Simulation summary

AM05 predicts that NiRhAl2 [P4/mmm] has a volume of 12.6 Å³ per atom.